DFT results

Task: estimate the r²SCAN+rVV10 result for one C atom on free-standing monolayer h-BN with a four-atom hole (one N and its three neighbours) whose 6 rim atoms are replaced by O (where it lands) (remark: bonds of the sheet break open; the atom pulls one of the sheet's from its place).
Answer: separation from the middle plane of the host sheet 0.34 Å, AIM atomic charge q(C) -0.27 e, magnetic moment in the PAW sphere of C 0.00 μ_B, nearest-neighbour C(guest)–O(sheet) separation 1.24 Å, nearest-neighbour C(guest)–B(sheet) separation 1.58 Å and greatest distance by which a membrane atom is displaced 2.07 Å

Task: estimate the r²SCAN+rVV10 result for lone In adatom on a suspended 1H-MoS2 sheet, one layer thick, strained 4% in biaxial tension, with two nearest S vacancies on opposite surfaces (at the transition state for passing through) (remark: the saddle is unconfirmed).
Answer: magnitude of z relative to the sheet midplane 1.31 Å, Bader partial charge of indium 0.27 e, m_Hirshfeld(In) 0.19 μ_B, net spin moment 3 μ_B, minimum In–Mo distance 2.71 Å and E_def of the sheet 2.49 eV